Calculated properties

Within DD-r2SCANH with spin-orbit coupling, Li2CsCl3 [#115] is found to have a theoretical energy band gap of 9.03 eV. CoNpP [#187] was studied in the Hubbard-I limit (on PBEsol, with multiplets scaled as the lanthanides' are), where its Hubbard-I f-ion valence equals 3 and its valence-band-to-f charge-transfer energy in the Hubbard-I approximation equals 3.9 eV. Within DFT-r2SCAN, OsW3ScB5 [#63] is found to have a theoretical energy band gap of 0.00 eV. Within DFT-r2SCAN, TaCrN2 [#194] is found to have a maximum on-site magnetic moment of 2.43 Bohr magnetons, a saturation magnetic polarisation Js of 0.00 T, an abs(P(EF)) of 0.0 % and a ferromagnetic stabilization energy relative to the lowest competing magnetic order of -32.7 meV per magnetic atom. Hg2Li6S5 [#12] was studied in DFT-HSE06, where its theoretical direct gap Eg^dir equals 3.63 eV. Within DFT-r2SCAN, Cu6LuO8Cl [#225] is found to have a maximum on-site magnetic moment of 0.54 Bohr magnetons, a saturation magnetic polarisation Js of 0.12 T, an abs(P(EF)) of 98 % and a ferromagnetic stabilization energy relative to the lowest competing magnetic order of -5 meV per magnetic atom. Within DFT-r2SCAN, Al3Pt2Sr [#191] is found to have an E_f of -0.88 eV/atom. Within DFT-HSE06, BiAuK [#194] is found to have a mean atomic volume of 34.6 A^3/atom. Ca7Se6Cl2 [#123] was studied in r2SCAN+rVV10, where its density ρ equals 3.45 g/cc, its signed distance to the hull of all other phases (positive above) equals 58 meV/atom and its E_coh equals 4.66 eV/atom. Mn2CoNi [P4/mmm] was studied in DFT-r2SCAN, where its maximum on-site magnetic moment equals 3.42 Bohr magnetons, its abs(P(EF)) equals 78 % and its ferromagnetic stabilization energy relative to the lowest competing magnetic order equals 125 meV per magnetic atom. FeMnRbF6 [#47] was studied in r2SCAN linear response, mean field, where its mean-field T_N from linear-response exchange constants equals 569 K. Within DFT-r2SCAN, Co6PdPt [P-6m2] is found to have a magnetic moment per atom of 1.50 μB per atom.